Calculated properties

| crystal | symmetry | system | method | remark | result |
|---|---|---|---|---|---|
| hafnium monosilicide (HfSi) | Fm-3m | - | PBEsol | - | density of states within about 0.2 eV of the Fermi level 0.272 states/eV per atom; mean Fermi velocity 4.458 10⁵ m/s; Drude plasma energy (mean over directions) 2.632 eV; resistivity times mean free path, ρλ (mean over directions) 34.95 10⁻¹⁶ Ω m² |
| V5RuSi2 | P-4m2 | on the lattice of V5RuGe2 | WC | - | density of states within about 0.2 eV of the Fermi level 0.545 states/eV per atom |
| Mg2YZn4 | I4/mmm | - | r2SCAN | - | density of states within about 0.2 eV of the Fermi level 0.340 states/eV per atom |
| Heusler LiPd2Si | - | - | AM05 | - | density of states within about 0.2 eV of the Fermi level 0.421 states/eV per atom; mean Fermi velocity 7.567 10⁵ m/s |
| ditungsten boride (W2B) | I4/mcm | +4.5% uniaxial strain along [100], other dimensions held | SCAN+rVV10 | - | density of states within about 0.2 eV of the Fermi level 0.536 states/eV per atom; energy relative to the unstrained cell 38.76 meV/atom; uniaxial stress, positive in tension 21.84 GPa |
| ε-dititanium nitride | - | +1.5% uniaxial strain along [110] | r2SCAN | - | density of states within about 0.2 eV of the Fermi level 0.462 states/eV per atom; energy relative to the unstrained cell 3.245 meV/atom; uniaxial stress, positive in tension 5.471 GPa |
| CaZn2GaSi | I4mm | - | r2SCAN | - | density of states within about 0.2 eV of the Fermi level 0.198 states/eV per atom; shear modulus (Hill average) 53.38 GPa; Young's modulus (Hill average) 128.6 GPa; elastic constant C11 140.2 GPa; elastic constant C12 32.70 GPa; elastic constant C13 37.29 GPa |
| Ni2CuIn | I-4m2 | - | PBEsol | - | density of states within about 0.2 eV of the Fermi level 0.578 states/eV per atom; mean Fermi velocity 4.891 10⁵ m/s; shear modulus (Hill average) 50.25 GPa; Young's modulus (Hill average) 136.8 GPa; elastic constant C11 200.3 GPa; elastic constant C12 143.7 GPa |
| Li2Ge | Cmcm | - | LDA | - | density of states within about 0.2 eV of the Fermi level 0.214 states/eV per atom |
| NbV2In3 | C2/m | - | HSE06 | - | density of states within about 0.2 eV of the Fermi level 0.531 states/eV per atom |
| WRuAl | I4mm | - | MS2 | - | density of states within about 0.2 eV of the Fermi level 0.463 states/eV per atom; mean Fermi velocity 4.729 10⁵ m/s |
| nickel diphosphide (NiP2) | Pnnm | - | PBEsol | - | density of states within about 0.2 eV of the Fermi level 0.256 states/eV per atom; shear modulus (Hill average) 86.43 GPa; Young's modulus (Hill average) 219.6 GPa; Poisson's ratio (Hill average) 0.271; longitudinal speed of sound in a polycrystal 7.435 km/s; transverse speed of sound in a polycrystal 4.170 km/s |
| Co2MoSi3 | P-4m2 | - | r2SCAN | - | density of states within about 0.2 eV of the Fermi level 0.034 states/eV per atom |
| ordered Hf1.5Zr0.5CN | P-6m2 | - | PBEsol | - | density of states within about 0.2 eV of the Fermi level 0.234 states/eV per atom |
| NiAs-type aluminum arsenide | P63/mmc | -1% uniaxial strain along [0001] | AM05 | - | density of states within about 0.2 eV of the Fermi level 0.180 states/eV per atom; mean Fermi velocity 7.182 10⁵ m/s; energy relative to the unstrained cell 0.393 meV/atom; uniaxial stress, positive in tension -0.946 GPa |
| WPd3 | I4/mmm | +2% uniaxial strain along [110] | HISS | - | density of states within about 0.2 eV of the Fermi level 0.452 states/eV per atom; mean Fermi velocity 5.757 10⁵ m/s; energy relative to the unstrained cell 5.035 meV/atom; uniaxial stress, positive in tension 5.387 GPa |
| Ca3ZnAl3Ge2 | P-62m | - | r2SCAN | - | density of states within about 0.2 eV of the Fermi level 0.307 states/eV per atom |
| WRu2Ag | Ama2 | on the lattice of WRu2Ir | HSE06 | - | density of states within about 0.2 eV of the Fermi level 0.586 states/eV per atom |
| WRu3 | Cmmm | on the lattice of WMo3 | r2SCAN+SOC | - | density of states within about 0.2 eV of the Fermi level 1.785 states/eV per atom; mean Fermi velocity 2.620 10⁵ m/s |
| nickel phosphorus triselenide (NiPSe3) | C2/m | +2.4% biaxial strain in the (001) plane | LDA | not the ground state | density of states within about 0.2 eV of the Fermi level 0.752 states/eV per atom; spin polarisation near the Fermi level 1.62 %; largest spin moment on one atom 0.636 μB |
| LaCu2Al3 | P6/mmm | - | MS-PBEl | - | density of states within about 0.2 eV of the Fermi level 0.297 states/eV per atom |
| Cr2InB2 | Cmmm | +4.5% uniaxial strain along [010] | HSE06 | - | density of states within about 0.2 eV of the Fermi level 0.504 states/eV per atom; energy relative to the unstrained cell 12.91 meV/atom; uniaxial stress, positive in tension 7.946 GPa |
| BaPtInSn2 | Imm2 | -1.6% biaxial strain in the (001) plane | r2SCAN | - | density of states within about 0.2 eV of the Fermi level 0.380 states/eV per atom; energy relative to the unstrained cell 4.047 meV/atom; mean in-plane stress, positive in tension -1.483 GPa |
| La2PdZnAs2O2 | P-4m2 | +1.6% biaxial strain in the (110) plane | PBEsol | - | density of states within about 0.2 eV of the Fermi level 0.449 states/eV per atom; energy relative to the unstrained cell 3.775 meV/atom; mean in-plane stress, positive in tension 2.063 GPa |